First-principles data

[DD-r2SCAN] monoclinic hafnia (P2_1/c, monoclinic), F_O–V_O center, O sites with 3 Hf ligands, mean bond length 2.08 Å, and 3 Hf ligands, mean bond length 2.08 Å, net spin moment 1 μB when the charge is +2 and 0 μB when it is +1, metastable geometry at charge +1 (remark: the pair isn't bound at some charges; the host also self-traps holes; such values missed their lab check): 0 K emission peak width (FWHM) for capture of a VBM hole by the +1 charge state = 0.49 eV